Calculated properties

## rocksalt barium oxide
revPBE+D3(BJ) results
elastic constant C44: 34.49 GPa
experiment: C44 = 35.5 GPa (single crystal, 293 K, ultrasonic)

## ZrSSe [No. 160], on the lattice of SnSSe
PET-OMat-S (machine-learned potential) results
elastic constant C44: 19.72 GPa

## InC [No. 225]
DFT (PBEsol) results
elastic constant C44: 57.17 GPa
Poisson's ratio (Hill average): 0.303
longitudinal speed of sound in a polycrystal: 5.410 km/s
transverse speed of sound in a polycrystal: 2.875 km/s
elastic Debye temperature: 401.4 K

## Pd4GeHf [No. 187]
SevenNet-l3i5 (machine-learned potential) results
elastic constant C44: 8.94 GPa

## ordered Ge0.2Si0.8C [No. 160]
PET-OMat-S (machine-learned potential) results
elastic constant C44: 150.1 GPa
Poisson's ratio (Hill average): 0.161
Vickers hardness (empirical estimate): 26.37 GPa
longitudinal speed of sound in a polycrystal: 10.72 km/s
transverse speed of sound in a polycrystal: 6.812 km/s
elastic Debye temperature: 1008 K

## NiRu [No. 123]
PET-OMat-S (machine-learned potential) results
elastic constant C44: 170.0 GPa
Poisson's ratio (Hill average): 0.307
longitudinal speed of sound in a polycrystal: 6.010 km/s
transverse speed of sound in a polycrystal: 3.169 km/s
elastic Debye temperature: 456.5 K

## WSTe [P-6m2]
PBE+D3(BJ) results
elastic constant C44: 26.97 GPa

## ZnSnO3 [R32]
SevenNet-l3i5 (machine-learned potential) results
elastic constant C44: 45.04 GPa
Poisson's ratio (Hill average): 0.355
longitudinal speed of sound in a polycrystal: 5.776 km/s
transverse speed of sound in a polycrystal: 2.740 km/s
elastic Debye temperature: 401.9 K

## HfMoN2 [No. 156]
MACE-MPA-0 (machine-learned potential) results
elastic constant C44: 121.8 GPa
Poisson's ratio (Hill average): 0.308
longitudinal speed of sound in a polycrystal: 6.213 km/s
transverse speed of sound in a polycrystal: 3.271 km/s
elastic Debye temperature: 487.0 K

## CoPt2Ni2Si4 [No. 156]
SevenNet-0 (machine-learned potential) results
elastic constant C44: 4.48 GPa
Poisson's ratio (Hill average): 0.444

## ZrGeO4 (zirconium germanate) [No. 88]
PET-MAD-S 1.6 (machine-learned potential) results
elastic constant C44: 77.04 GPa

## Fe2Co3Pd3 [P4mm]
EAM (force field) results
elastic constant C44: 95.43 GPa
Poisson's ratio (Hill average): 0.365
longitudinal speed of sound in a polycrystal: 5.045 km/s
transverse speed of sound in a polycrystal: 2.325 km/s
elastic Debye temperature: 333.9 K

## BeY3PS4 [P-43m]
DFT (PBE) results
elastic constant C44: 43.84 GPa

## Ga5InP6 [No. 156]
PET-MAD-S 1.6 (machine-learned potential) results
elastic constant C44: 39.99 GPa
Poisson's ratio (Hill average): 0.249
Vickers hardness (empirical estimate): 6.843 GPa
longitudinal speed of sound in a polycrystal: 5.648 km/s
transverse speed of sound in a polycrystal: 3.263 km/s
elastic Debye temperature: 390.2 K

## TaTe4 (tantalum tetratelluride) [No. 124]
DFT (PBE) results
elastic constant C44: 12.15 GPa
Poisson's ratio (Hill average): 0.246
longitudinal speed of sound in a polycrystal: 2.821 km/s
transverse speed of sound in a polycrystal: 1.637 km/s
elastic Debye temperature: 173.0 K

## Al8BSi5 [No. 166]
PET-OMat-S (machine-learned potential) results
elastic constant C44: 5.75 GPa
Poisson's ratio (Hill average): 0.425
longitudinal speed of sound in a polycrystal: 6.096 km/s
transverse speed of sound in a polycrystal: 2.205 km/s
elastic Debye temperature: 274.7 K